Calculated properties

Q: What does r2SCAN+SOC give for electrons in ordered BaSe0.8S0.2 (space group Immm)?
A: The maximum power factor divided by relaxation time at 300 K is 9.7 ×10¹⁰ W/(m K² s), the maximum power factor divided by relaxation time at 600 K is 28 ×10¹⁰ W/(m K² s) and the maximum power factor divided by relaxation time at 900 K is 51 ×10¹⁰ W/(m K² s).